Computed values

crystal, symmetry, case, theory, remark, result
"aminated monoclinic HfO2(001), with 3.8 bridging NH2 and 3.8 bridging OH per nm²", -, "band of the antisymmetric N-H stretch of NH2 bonded to two Hf (4 modes per cell), simulation cell of 1.1 nm²", PBEsol, such values missed their lab check in r2SCAN+rVV10, harmonic band position averaged over modes with intensities as weights 3482 cm⁻¹
copper dialuminide, "I4/mcm, #140", "(1 1 0) face, outer planes as cut: Al/Al2/Al/Cu2 at depths of 0.0/1.4/2.7/3.5 Å, axes: 6.0 × 6.0 × 4.9 Å", optB88-vdW//rev-vdW-DF2, not checked against measurements, surface energy (at mid-range chemical potentials) 1.24 J/m2
bare TiN(100), -, "reaction MoF6 → MoF5* + F*, 1.16 nm² cell, gas at 10 Pa", transition-state theory on r2SCAN+rVV10, this method missed its lab check on sticking probabilities; a structure isn't fully relaxed; the path was followed in a higher electronic state, "Arrhenius activation energy Ea with the adsorbed state as initial state, T = 250 °C 0.37 eV; log10 A (s⁻¹), reaction from the adsorbed state, 250 °C 13.3; log10 of the rate constant from the adsorbed state in s⁻¹ at 250 °C 9.7; log10 of the back-reaction rate constant in s⁻¹ at 250 °C -12.1; base-10 logarithm of the reactive sticking coefficient, 250 °C 0.0"
gaseous Au, -, name: gold atom, ωB97M-V//ωB97X-D3(BJ), not checked against measurements, AEA 1.87 eV
diamond cubic Si, Fd-3m, "Cd on Si's site, charge -1, spin 1/2, about Cs symmetry, nucleus: Si with 4 Si at 2.35 to 2.36 Å, 6.07 Å from the atom with the most spin, mean of 2 alike", PBEsol on HSE06 geometries, sensitive to the k-mesh; the isotropic part lacks core polarization, A_iso(²⁹Si) -8.50 MHz; axial component b of the ²⁹Si hyperfine tensor (A∥ = a + 2b) -3.47 MHz
O-site N dopant in a-InGaZnO4 (3 K/ps quench), -, "parent site O, CN = 3: Ga (1.84 Å), In (2.06 Å), In (2.12 Å)", HISS, "a learned potential made the glass; not checked against measurements, and a related check on crystals missed; a single hole may be bound too weakly; one site in one model", effective electron–electron correlation energy U 0.65 eV
the reaction Al(dmap)I* → Al(dmap)* + I* on Al/Ni-terminated NiAl(110), -, dmap: 1-dimethylamino-2-propoxide, RPBE//rev-vdW-DF2, this method puts whole depositions too far uphill, "surface reaction energy ΔE, each adsorbate in its own cell 0.06 eV"
reaction MnBr(CO)2(g) + e⁻ → MnBr(CO)⁺(g) + CO(g) + 2e⁻, -, -, B2GP-PLYP-D3(BJ)//ωB97X-D3(BJ), not checked against measurements; spin-contaminated, reaction threshold energy from thermochemistry at 0 K 7.50 eV